Relaxed structures from a DFT study of Be on B's site next to N on B's site in BN (P63/mmc); at the measured lattice

They can include metastable forms, forms that only their symmetry keeps from distorting, and reference structures, such as a clean host or a free molecule. Many lattices were held, and may come from another functional. Learned potentials proposed many of the starting structures, and made any amorphous part.

A supercell with the defect (46 B, 1 Be and 49 N atoms, charge +1), relaxed in r2SCAN:
96
Lattice="7.512 0 6.661 -7.512 0 6.661 0 -8.6741 -6.661" pbc="T T T"
N -1.216 -7.954 -4.996
B 0.021 -7.225 -4.995
B -3.763 -7.946 -1.675
B -1.26 -7.945 -1.664
B 1.246 -7.945 -1.659
B 3.749 -7.946 -1.657
N -2.51 -7.222 -1.655
N 2.498 -7.222 -1.653
B -2.512 -5.776 -1.666
B -0.007 -5.775 -1.663
B 2.498 -5.776 -1.658
N -1.258 -5.053 -1.655
N 1.246 -5.053 -1.66
B 1.246 -3.607 -1.664
N -0.006 -2.884 -1.666
N -0.006 -7.222 -1.642
N 3.835 -7.997 1.664
N -6.237 -7.946 1.666
N -3.731 -7.937 1.667
N -1.217 -7.9 1.666
N 1.078 -7.913 1.664
B -5 -7.215 1.666
B -2.526 -7.182 1.666
N -0.029 -7.24 1.665
Be 2.534 -7.199 1.665
B 5.033 -7.244 1.665
N -0.009 -5.875 1.666
N -5.006 -5.772 1.666
N -2.517 -5.767 1.665
N 5.019 -5.778 1.666
N 2.523 -5.683 1.667
B -1.279 -5.074 1.666
B 6.263 -5.064 1.666
B -3.781 -5.031 1.666
B 1.31 -5.044 1.667
B 3.783 -5.021 1.667
N -3.762 -3.596 1.665
N -1.233 -3.647 1.666
N 1.244 -3.61 1.667
N 3.779 -3.574 1.667
B -2.492 -2.902 1.665
B 0.009 -2.886 1.667
B 2.516 -2.882 1.667
N -2.479 -1.472 1.664
N 0.015 -1.449 1.666
N 2.518 -1.435 1.667
B -1.235 -0.723 1.665
B 1.265 -0.717 1.667
B -1.26 -7.945 4.993
B 1.246 -7.945 4.989
N -2.51 -7.222 4.985
N -0.006 -7.222 4.972
N 2.498 -7.222 4.982
B -2.512 -5.776 4.996
B -0.007 -5.775 4.992
B 2.498 -5.776 4.987
N -3.762 -5.053 4.994
N -1.258 -5.053 4.985
N 1.246 -5.053 4.989
N 3.75 -5.053 4.997
B -3.763 -3.608 4.995
B -1.26 -3.607 4.993
B 1.246 -3.607 4.994
B 3.749 -3.608 4.994
B 6.252 -3.607 4.997
N -5.014 -2.885 4.994
N -2.51 -2.885 4.995
N -0.006 -2.884 4.995
N 2.498 -2.885 4.996
N 5.002 -2.885 4.995
B -5.014 -1.44 4.992
B -2.512 -1.44 4.995
B -0.007 -1.44 4.996
B 2.498 -1.44 4.998
B 5 -1.44 4.996
N -3.762 -0.717 4.996
N -1.258 -0.716 5.006
N 1.246 -0.716 5.006
N 3.75 -0.716 4.994
N 0.01 -5.776 8.328
B 1.251 -5.052 8.327
N -1.25 -3.608 8.328
N 1.254 -3.603 8.327
B -2.487 -2.868 8.328
B -0.003 -2.912 8.327
B 2.494 -2.863 8.326
N -0.015 -1.453 8.326
N -2.485 -1.408 8.327
N 2.482 -1.403 8.325
B -3.75 -0.711 8.328
B -1.236 -0.733 8.327
B 1.206 -0.738 8.325
B 3.795 -0.719 8.325
N -1.258 -0.716 11.646
N 1.246 -0.716 11.644
B -0.007 -1.44 11.655

A supercell with the defect (46 B, 1 Be and 49 N atoms, charge +1), relaxed in HSE06:
96
Lattice="7.512 0 6.661 -7.512 0 6.661 0 -8.6741 -6.661" pbc="T T T"
N -1.215 -7.955 -4.995
B 0.021 -7.226 -4.995
B -3.763 -7.946 -1.677
B -1.261 -7.945 -1.666
B 1.246 -7.944 -1.659
B 3.749 -7.946 -1.655
N -2.51 -7.221 -1.657
N 2.497 -7.222 -1.651
B -2.512 -5.776 -1.668
B -0.007 -5.774 -1.664
B 2.498 -5.775 -1.656
N -1.258 -5.053 -1.656
N 1.245 -5.053 -1.659
B 1.246 -3.606 -1.664
N -0.006 -2.884 -1.666
N -0.006 -7.221 -1.643
N 3.836 -7.998 1.665
N -6.236 -7.947 1.665
N -3.73 -7.937 1.666
N -1.21 -7.896 1.665
N 1.068 -7.909 1.665
B -4.999 -7.216 1.665
B -2.524 -7.182 1.665
N -0.03 -7.239 1.665
Be 2.533 -7.199 1.666
B 5.034 -7.244 1.666
N -0.009 -5.885 1.666
N -5.006 -5.773 1.665
N -2.517 -5.767 1.665
N 5.02 -5.778 1.667
N 2.523 -5.682 1.668
B -1.279 -5.076 1.665
B 6.263 -5.064 1.666
B -3.781 -5.031 1.665
B 1.309 -5.046 1.667
B 3.784 -5.02 1.667
N -3.763 -3.595 1.664
N -1.233 -3.649 1.665
N 1.243 -3.611 1.667
N 3.78 -3.574 1.667
B -2.491 -2.903 1.665
B 0.009 -2.887 1.666
B 2.515 -2.883 1.667
N -2.479 -1.474 1.664
N 0.016 -1.45 1.666
N 2.519 -1.436 1.667
B -1.235 -0.724 1.665
B 1.265 -0.718 1.666
B -1.261 -7.945 4.996
B 1.246 -7.944 4.99
N -2.51 -7.221 4.988
N -0.006 -7.221 4.974
N 2.498 -7.222 4.981
B -2.512 -5.776 4.998
B -0.007 -5.774 4.994
B 2.498 -5.775 4.986
N -3.762 -5.053 4.995
N -1.258 -5.053 4.986
N 1.245 -5.053 4.989
N 3.75 -5.053 4.995
B -3.763 -3.607 4.996
B -1.26 -3.606 4.994
B 1.246 -3.607 4.994
B 3.749 -3.607 4.994
B 6.252 -3.606 4.997
N -5.014 -2.884 4.994
N -2.51 -2.884 4.995
N -0.006 -2.884 4.995
N 2.498 -2.884 4.996
N 5.002 -2.884 4.995
B -5.014 -1.44 4.991
B -2.512 -1.439 4.994
B -0.007 -1.439 4.996
B 2.498 -1.44 4.999
B 5 -1.439 4.997
N -3.762 -0.716 4.995
N -1.258 -0.716 5.005
N 1.245 -0.715 5.007
N 3.75 -0.716 4.995
N 0.01 -5.777 8.327
B 1.251 -5.053 8.327
N -1.249 -3.609 8.327
N 1.253 -3.603 8.326
B -2.486 -2.867 8.327
B -0.003 -2.913 8.327
B 2.493 -2.862 8.326
N -0.015 -1.452 8.326
N -2.483 -1.407 8.327
N 2.48 -1.403 8.325
B -3.75 -0.711 8.328
B -1.235 -0.73 8.326
B 1.204 -0.738 8.325
B 3.795 -0.72 8.325
N -1.258 -0.716 11.647
N 1.246 -0.715 11.644
B -0.007 -1.439 11.655

A supercell with the defect (46 B, 1 Be and 49 N atoms, charge +1), relaxed in PBEsol:
96
Lattice="7.512 0 6.661 -7.512 0 6.661 0 -8.6741 -6.661" pbc="T T T"
N -1.214 -7.952 -4.995
B 0.024 -7.223 -4.994
B -3.765 -7.947 -1.677
B -1.262 -7.947 -1.665
B 1.244 -7.947 -1.659
B 3.747 -7.947 -1.655
N -2.512 -7.223 -1.657
N 2.496 -7.223 -1.652
B -2.514 -5.777 -1.667
B -0.009 -5.776 -1.662
B 2.496 -5.777 -1.657
N -1.26 -5.055 -1.654
N 1.244 -5.054 -1.659
B 1.244 -3.608 -1.664
N -0.008 -2.886 -1.665
N -0.008 -7.223 -1.643
N 3.838 -7.996 1.663
N -6.235 -7.944 1.667
N -3.73 -7.936 1.667
N -1.214 -7.897 1.665
N 1.08 -7.913 1.663
B -4.996 -7.214 1.667
B -2.521 -7.183 1.666
N -0.028 -7.237 1.664
Be 2.53 -7.203 1.663
B 5.035 -7.241 1.665
N -0.007 -5.876 1.665
N -5.004 -5.771 1.667
N -2.515 -5.765 1.665
N 5.021 -5.776 1.666
N 2.523 -5.683 1.666
B -1.272 -5.074 1.665
B -3.777 -5.03 1.666
B 1.302 -5.047 1.666
B 3.785 -5.019 1.667
N -3.76 -3.594 1.665
N -1.23 -3.646 1.666
N 1.244 -3.61 1.667
N 3.78 -3.573 1.667
B -2.488 -2.902 1.665
B 0.011 -2.884 1.667
B 2.515 -2.883 1.667
N -2.476 -1.471 1.664
N 0.017 -1.447 1.667
N 2.519 -1.435 1.668
B -1.233 -0.721 1.666
B 1.266 -0.716 1.667
B -1.262 -7.947 4.995
B 1.244 -7.947 4.989
N -2.512 -7.223 4.987
N -0.008 -7.223 4.973
N 2.496 -7.223 4.982
B -2.514 -5.777 4.996
B -0.009 -5.776 4.992
B 2.496 -5.777 4.986
N -3.764 -5.055 4.994
N -1.26 -5.055 4.984
N 1.244 -5.054 4.988
N 3.748 -5.055 4.996
B -3.765 -3.609 4.995
B -1.262 -3.608 4.992
B 1.244 -3.609 4.993
B 3.747 -3.609 4.994
B 6.25 -3.608 4.999
N -5.016 -2.886 4.994
N -2.512 -2.886 4.994
N -0.008 -2.886 4.993
N 2.496 -2.886 4.995
N 5 -2.886 4.996
B -5.016 -1.441 4.991
B -2.514 -1.441 4.993
B -0.009 -1.441 4.995
B 2.496 -1.441 4.999
B 4.998 -1.441 4.997
N -3.764 -0.718 4.994
N -1.26 -0.718 5.004
N 1.244 -0.717 5.006
N 3.748 -0.718 4.995
N 0.012 -5.774 8.328
B -1.247 -5.061 8.328
B 1.254 -5.05 8.328
N -1.248 -3.606 8.328
N 1.256 -3.6 8.327
B -2.485 -2.864 8.328
B 0 -2.908 8.328
B 2.497 -2.86 8.326
N -2.483 -1.405 8.328
N -0.013 -1.45 8.327
N 2.485 -1.401 8.324
B -3.749 -0.71 8.329
B -1.234 -0.725 8.327
B 1.209 -0.73 8.325
B 3.797 -0.72 8.324
N -1.26 -0.718 11.648
N 1.244 -0.717 11.645
B -0.009 -1.441 11.656

A supercell with the defect (46 B, 1 Be and 49 N atoms, charge +1), relaxed in RPBE:
96
Lattice="7.512 0 6.661 -7.512 0 6.661 0 -8.6741 -6.661" pbc="T T T"
N -1.216 -7.953 -4.996
B 0.022 -7.225 -4.995
B -3.763 -7.946 -1.68
B -1.261 -7.945 -1.666
B 1.246 -7.945 -1.657
B 3.748 -7.946 -1.652
N -2.511 -7.222 -1.659
B -2.513 -5.776 -1.668
B -0.007 -5.775 -1.663
B 2.497 -5.776 -1.654
N -1.259 -5.053 -1.655
N 1.245 -5.053 -1.658
B 1.245 -3.607 -1.663
N -0.007 -2.884 -1.665
N -0.007 -7.222 -1.644
N 2.497 -7.222 -1.646
N 3.835 -7.997 1.663
N -6.236 -7.946 1.666
N -3.732 -7.938 1.666
N -1.219 -7.902 1.665
N 1.086 -7.916 1.665
B -4.999 -7.215 1.666
B -2.523 -7.184 1.665
N -0.027 -7.239 1.665
Be 2.531 -7.203 1.664
B 5.033 -7.243 1.664
N -0.007 -5.871 1.665
N -5.005 -5.772 1.666
N -2.516 -5.767 1.665
N 5.019 -5.778 1.666
N 2.522 -5.685 1.666
B -1.275 -5.073 1.665
B 6.263 -5.064 1.666
B -3.779 -5.031 1.665
B 1.304 -5.046 1.666
B 3.783 -5.021 1.667
N -3.761 -3.595 1.665
N -1.232 -3.646 1.665
N 1.243 -3.61 1.667
N 3.779 -3.575 1.667
B -2.49 -2.902 1.664
B 0.01 -2.885 1.667
B 2.514 -2.884 1.667
N -2.478 -1.472 1.664
N 0.015 -1.448 1.666
N 2.518 -1.436 1.667
B -1.235 -0.722 1.665
B 1.265 -0.717 1.666
B -1.261 -7.945 4.997
B 1.246 -7.945 4.987
N -2.511 -7.222 4.989
N -0.007 -7.222 4.974
N 2.497 -7.222 4.976
B -2.513 -5.776 4.999
B -0.007 -5.775 4.993
B 2.497 -5.776 4.984
N -3.763 -5.053 4.996
N -1.259 -5.053 4.986
N 1.245 -5.053 4.988
N 3.749 -5.053 4.994
B -3.764 -3.608 4.996
B -1.26 -3.607 4.993
B 1.245 -3.607 4.993
B 3.748 -3.608 4.994
B 6.252 -3.607 4.998
N -5.015 -2.885 4.994
N -2.511 -2.885 4.994
N -0.007 -2.885 4.994
N 2.497 -2.885 4.996
N 5.001 -2.885 4.996
B -5.015 -1.44 4.99
B -2.513 -1.44 4.993
B -0.008 -1.44 4.996
B 2.497 -1.44 5
B 4.999 -1.44 4.998
N -3.763 -0.717 4.993
N -1.259 -0.716 5.004
N 1.245 -0.716 5.008
N 3.749 -0.716 4.997
N 0.011 -5.776 8.327
B 1.252 -5.052 8.327
N -1.249 -3.608 8.328
N 1.255 -3.602 8.327
B -2.486 -2.867 8.328
B -0.002 -2.911 8.327
B 2.496 -2.862 8.326
N -0.014 -1.452 8.327
N -2.485 -1.408 8.328
N 2.484 -1.403 8.325
B -3.751 -0.712 8.328
B -1.236 -0.729 8.327
B 1.209 -0.734 8.326
B 3.796 -0.721 8.324
N -1.259 -0.716 11.648
N 1.245 -0.716 11.644
B -0.008 -1.44 11.656
